Simulation summary

* Ru_i in amorphous Zr2Al2O7, q = -1, midgap Fermi level, mean over the most stable site in each supercell: r2SCAN+rVV10 on r2SCAN geometries (remark: not checked against measurements; a learned potential made the glass) solution energy relative to bulk Ru 4.70 eV, dissolution energy with respect to a free Ru atom -1.97 eV
* Li_i in amorphous La2Si2O7, q = +1, midgap Fermi level, mean over the most stable site in each supercell: DFT-r2SCAN (remark: not checked against measurements; a learned potential made the glass; the glass settled further in some cells) solution energy relative to bulk Li -2.46 eV, dissolution energy with respect to a free Li atom -4.03 eV
* amorphous SiCN:H dielectric whose H atomic fraction is 39% (represented by Si36N22C28H54), one Cl2 molecule, most stable location in one simulation box, center-to-nearest-atom distance in undisturbed glass: 2.8 Å, shortest contact: Cl···N 2.21 Å: PBE0-D3(BJ) on r2SCAN+rVV10 geometries (remark: not checked against measurements; the glass is a bond-switching model; for the intact gas, which may also react with the glass; the gas is partly an ion, which semilocal DFT favours) ΔE_sol (free gas → dissolved state, negative if exothermic) -0.77 eV
* an extra In atom in hydrogenated amorphous silicon carbonitride (SiCN:H) with 39% H, charge +1, Fermi level at mid-gap, mean over cells' lowest sites: HSE06 on r2SCAN geometries (remark: not checked against measurements; the glass is a bond-switching model; the glass settled further in some cells) dissolution energy with respect to a free In atom -0.87 eV
* hybrid organosilica glass (SiCOH) with CH2 substituted for one in four bridging oxygens (simulation cell Si32C16O48H32), one NH3 molecule, most stable location in one simulation box, center-to-nearest-atom distance in undisturbed glass: 2.35 Å, shortest contact: H···O 2.16 Å: r2SCAN+rVV10 (remark: not checked against measurements; the glass is a bond-switching model) ΔE_sol (free gas → dissolved state, negative if exothermic) -0.52 eV, E_sol(with ZPE) − E_sol(without ZPE) 0.06 eV
* HfSiO4 (amorphous), one Ne atom, most stable location in one simulation box, center-to-nearest-atom distance in undisturbed glass: 2.7 Å, shortest contact: Ne···O 2.73 Å: PBE0-D3(BJ) on r2SCAN+rVV10 geometries (remark: not checked against measurements; a learned potential made the glass) ΔE_sol (free gas → dissolved state, negative if exothermic) -0.04 eV
* a-SiO2 with OH:Si = 1:6 (Si36O75H6 cell), one CO molecule, most stable location in one simulation box, center-to-nearest-atom distance in undisturbed glass: 3.17 Å, shortest contact: C···O 3.15 Å: r2SCAN on r2SCAN+rVV10 geometries (remark: not checked against measurements; the glass is a bond-switching model) ΔE_sol (free gas → dissolved state, negative if exothermic) -0.11 eV
* an extra Cd atom in organosilicate glass (SiCOH) with two methyl groups to three Si, charge 0, mean over cells' lowest sites: DFT-r2SCAN (remark: not checked against measurements; the glass is a bond-switching model) solution energy relative to bulk Cd 1.03 eV, dissolution energy with respect to a free Cd atom -0.04 eV
* tetragonal TiAlN2 (No. 141), Na_Ti defect, ordered phase of the alloy: DFT-r2SCAN (remark: not checked against measurements) solution energy of Na relative to bulk Na and bulk Ti 2.57 eV
* SiO2 (amorphous), one N2 molecule, most stable location in one simulation box, center-to-nearest-atom distance in undisturbed glass: 3.4 Å, shortest contact: N···O 3.27 Å: rev-vdW-DF2 on r2SCAN+rVV10 geometries (remark: not checked against measurements; a learned potential made the glass) ΔE_sol (free gas → dissolved state, negative if exothermic) -0.31 eV
* Mo_i in amorphous GeO2, q = +3, midgap Fermi level, mean over the most stable site in each supercell: HSE06 on r2SCAN geometries (remark: not checked against measurements; a learned potential made the glass) dissolution energy with respect to a free Mo atom -5.36 eV
* Si28B24N54C8H10 model of amorphous SiBCN with 8 at.% hydrogen, one CO molecule, most stable location in one simulation box, center-to-nearest-atom distance in undisturbed glass: 3.24 Å, shortest contact: C···H 2.68 Å: r2SCAN+rVV10 (remark: not checked against measurements; the glass is a bond-switching model; for the intact gas, which may also react with the glass) ΔE_sol (free gas → dissolved state, negative if exothermic) -0.42 eV, E_sol(with ZPE) − E_sol(without ZPE) 0.02 eV